1. diamond cubic silicon [Fd3̄m], sulfur on a lattice site paired with a nitrogen interstitial defect (S_{Si}–Nᵢ), charge 0, spin 1/2, about Cs symmetry, nucleus: Si with 4 Si at 2.36 to 2.37 Å, 3.8 Å from the atom with the most spin, mean of 2 alike: PBEsol on HSE06 geometries (remark: the cell is far too small for this state) net spin within the atom's Voronoi cell 0.015 electrons
2. orthorhombic antimony selenide, substitutional indium impurity at the antimony site (In_{Sb}), Wyckoff position 4c, coordinated by 5 Se at an average distance of 2.84 Å: HSE (remark: a charge may not be stable; a lower state may be missing) transition level (0/−2) below Ec 0.20 eV
3. an O vacancy with added S near the interface of amorphous SiO2 on amorphous InGaZnO4, 0.7 Å into the amorphous InGaZnO4 from interface 2: HSE (remark: one site in one model) total spin moment in charge state +2 0.00 Bohr magnetons, shortest bond distance from the S atom, to a neighbouring O, charge state +2 1.638 angstrom, q_IAO(S), charge state +2 0.23 e
4. alpha-alumina, substitutional arsenic impurity at the aluminum site (As_{Al}), total magnetic moment 1 μB for q = -3 and 0 μB for q = -4, metastable configuration at q = -3: HSE (remark: one charge is never the lowest (negative U); an unsure charge correction) generalised configuration coordinate offset ΔQ between the -3 and -4 charge states 5.21 amu^½ Å, maximum displacement of any atom between the q = -3 and q = -4 geometries 0.55 angstrom